DFT results

Compound; Space group; Case; Theory; Remark; Result
triclinic Bi3 Nb1 O7; P-1; (0 0 1)-oriented surface, outermost layer a half-occupied layer of Bi, subsurface O, Bi and O, from the bulk band edges; DFT-r2SCAN; -; EA 2.47 eV
rutile SnO2; -; vacancy on the O sublattice; DFT-HSE06; -; "total magnetic moment in charge state +2 0 μB; total magnetic moment in charge state +1 1 μB; total magnetic moment in charge state 0 0 μB"
cubic BAs; -; vacancy on the B sublattice adjacent to H at an interstitial site; DFT-HSE06; at or just beyond a band edge in HSE06; "E(+1/0) - E_VBM -0.02 eV; E_CBM - E(+1/0) 1.84 eV"
orthorhombic Nb2 Pt3; Immm; (0 1 1)-oriented surface, outermost layer a half-occupied layer of Pt, subsurface Pt and Nb; DFT-r2SCAN; -; E_vac − EF 4.85 eV
La3FeAlS7; P63; (10-10) surface, ending in half a plane of Fe over S; DFT-r2SCAN; -; direction-averaged surface stress (tensile positive) -0.3 N/m
monoclinic Au3 Sb2 Sn2; C2/m; (2 0 -1)-oriented surface, outermost layer Sn, subsurface AuSb; r²SCAN+rVV10; -; E_vac − EF 4.48 eV
hexagonal Ba5 F1 Mn3 O12; P63/m; (0001)-oriented surface, outermost layer a half-occupied layer of Ba, subsurface 3 O; r²SCAN+U; -; perpendicular relaxation of the outermost barium atoms away from the slab's central plane -0.20 Å
rock-salt BaS; Fm-3m; vacancy on the S sublattice; r²SCAN+rVV10 with HSE06 band edges; further charges may be stable; "no. of unpaired electrons for defect charge +2 0.00; no. of unpaired electrons for defect charge +1 1; no. of unpaired electrons for defect charge 0 0.00"
2H-MoS2; P63/mmc; Si atom occupying a Mo lattice site; DFT-HSE06; -; "E(0/−1) - E_VBM 0.33 eV; E_CBM - E(0/−1) 1.12 eV; E(−1/−2) - E_VBM 0.84 eV; E_CBM - E(−1/−2) 0.61 eV"
monoclinic Ga2 O7 Si2; P21/c; N atom occupying an O lattice site, site 4e at 0.1 0.21 0.31; r²SCAN with HSE06 band edges; further charges may be stable; "no-phonon line energy for electron trapping by the defect in charge state 0 2.93 eV; E_rel (e⁻ capture at q = 0) 1.23 eV; average vibrational quantum for electron capture by a centre of charge 0 76 meV; lower bound on the electron–phonon coupling strength (Huang–Rhys S) for electron capture at defect charge 0 16.2; classical electron capture barrier ΔEb (initial charge 0) 0.58 eV; PL band maximum ħω_max for radiative capture of a CBM electron in charge state 0 1.69 eV"
PbFCl-type NdSF; -; (1 0 1)-oriented surface, outermost layer S, subsurface F; DFT-r2SCAN; -; perpendicular relaxation of the outermost sulfur atoms away from the slab's central plane -0.03 Å
black P; -; P vacancy; r²SCAN+rVV10 with HSE06 band edges; -; "E(0/−1) - E_VBM 0.02 eV; E_CBM - E(0/−1) 0.38 eV"
orthorhombic Cl1 O8 Si2 Y3; Pnma; (1 0 0)-oriented surface, outermost layer YO2, subsurface 2 O, from the bulk band edges; DFT-HSE06; -; EA 1.28 eV
MgVCrO4; I41/a; disordered solid solution; r²SCAN+U; -; "average V–O bond length 2.03 Å; average Cr–O bond length 2.00 Å"
rhombohedral Ca4 Ni1 O6; R-3c; Cl atom occupying an O lattice site; DFT-HSE06; further charges may be stable; "E(+1/0) - E_VBM 1.17 eV; E_CBM - E(+1/0) 1.87 eV"
orthorhombic Cu1 Fe1 Ge2 Mn1; Pmma; (1 0 0)-oriented surface, outermost layer a half-occupied layer of FeGe2, subsurface MnCu; DFT-r2SCAN; -; "perpendicular relaxation of the outermost iron atoms away from the slab's central plane -0.16 Å; perpendicular relaxation of the outermost germanium atoms away from the slab's central plane 0.00 Å"